Calculated properties

We ran PBE on ordered GeS0.25Se0.75 (Pm) (remark: doubtful: it includes the strain energy of another functional's geometry) and found that its formation energy from the elements is -0.23 eV per atom. We ran rev-vdW-DF2 on CuGeO2 (Cm) and found that its formation energy from the elements is -0.87 eV per atom. When ZrO2 (C2/m) is calculated with PBEsol (remark: doubtful), the formation energy from the elements is -3.44 eV per atom. In the lab, ZrO2 (monoclinic, P21/c) shows a formation enthalpy of -258.5 kcal/mol (298 K). We ran LDA on ordered Nb0.5Ta0.5MoS4 (P-6m2) and found that its formation energy from the elements is -1.33 eV per atom. When GaCu3Ni3Ta (Pmmm) is calculated with PBEsol, the formation energy from the elements is -0.08 eV per atom. We ran TPSS on PtPdNi2Ge4 (Pm) (remark: doubtful: it includes the strain energy of another functional's geometry) and found that its formation energy from the elements is -0.37 eV per atom. When In5NP3As (Cm) is calculated with PET-OMat-S (machine-learned potential), the formation energy from the elements is -0.11 eV per atom. When Fe3MnN (P4/mmm) is calculated with PBEsol (remark: doubtful), the formation energy from the elements is -0.11 eV per atom. We ran r2SCAN+rVV10 on TiLa2CaO6 (P21/c) (remark: doubtful: it includes the strain energy of another functional's geometry) and found that its formation energy from the elements is -3.69 eV per atom. We ran PET-MAD-S 1.6 (machine-learned potential) on ordered Hf0.5Zr0.5N (P-6m2) and found that its formation energy from the elements is -1.95 eV per atom. When ScBi3O6 (P3m1) is calculated with PBE (remark: doubtful: it includes the strain energy of another functional's geometry), the formation energy from the elements is -1.45 eV per atom. When Au3Sb2Sn (Cmmm) is calculated with AM05, the formation energy from the elements is 0.10 eV per atom. We ran PBE+D4 on Ga4TeSe2S (P3m1) (P3m1 order with 0% unlike pairs) (remark: doubtful: it includes the strain energy of another functional's geometry) and found that its formation energy from the elements is -0.49 eV per atom. When YInN2 (P4/mmm) is calculated with PBEsol, the formation energy from the elements is -0.82 eV per atom. We ran r²SCAN on TaNbW2 (Pmmm) and found that its formation energy from the elements is -0.05 eV per atom. We ran LAK on TiNbGe2Si2 (F222) (remark: doubtful: it includes the strain energy of another functional's geometry) and found that its formation energy from the elements is -0.31 eV per atom. We ran PBE on CaFe4B4 (P42/n) and found that its formation energy from the elements is -0.37 eV per atom. When Ti2TaHfSi4 (Pmmm) is calculated with PBEsol, the formation energy from the elements is -0.51 eV per atom. We ran r²SCAN on ordered Ga1.5In0.5O3 (Cm) (remark: doubtful: it includes the strain energy of another functional's geometry) and found that its formation energy from the elements is -1.95 eV per atom. We ran PBE on ZnPdMg2 (P4/mmm) and found that its formation energy from the elements is -0.43 eV per atom. When Co3GeSi2 (Cmmm) is calculated with vdW-DF (remark: doubtful: it includes the strain energy of another functional's geometry), the formation energy from the elements is 0.02 eV per atom. We ran PET-OMat-S (machine-learned potential) on HgNi4Fe3 (Pmmm) and found that its formation energy from the elements is 0.09 eV per atom. When NiCoGeSi (Pmm2) is calculated with PET-OMat-S (machine-learned potential) (remark: doubtful: it relaxed to a cell whose proportions differ from the given one's by over 8%), the formation energy from the elements is -0.27 eV per atom. We ran SCAN on WSSe (P-3m1) (remark: doubtful: it includes the strain energy of another functional's geometry) and found that its formation energy from the elements is -0.67 eV per atom. We ran PBE+D3(BJ) on VMoS3Se (P3m1) and found that its formation energy from the elements is -0.93 eV per atom. We ran LDA on Sr2ZrTiO6 (P4mm) (remark: doubtful: it includes the strain energy of another functional's geometry) and found that its formation energy from the elements is -3.59 eV per atom. We ran PBEsol on tetrataenite (FeNi) (input structure: Cmmm, No. 65) and found that its formation energy from the elements is -0.05 eV per atom. When ZnGeN2 (R3m) is calculated with PBE+D3(BJ) (remark: doubtful: it includes the strain energy of another functional's geometry), the formation energy from the elements is -0.08 eV per atom. When AlBP2 (C2/m) is calculated with PET-MAD-S 1.6 (machine-learned potential), the formation energy from the elements is -0.06 eV per atom. When ordered Cd0.25Hg0.75S0.875Se0.125 (Cm) is calculated with PET-OMAD-S (machine-learned potential), the formation energy from the elements is -0.30 eV per atom. We ran r²SCAN on Sn2PbBaO6 (P4/mmm) (remark: doubtful: it includes the strain energy of another functional's geometry) and found that its formation energy from the elements is -2.07 eV per atom. When SiC (P-6m2) is calculated with PBE+D3(BJ) (remark: doubtful: it includes the strain energy of another functional's geometry), the formation energy from the elements is 0.96 eV per atom. Experimentally, SiC (β, F-43m) has a formation enthalpy of -65 kJ/mol (298.15 K).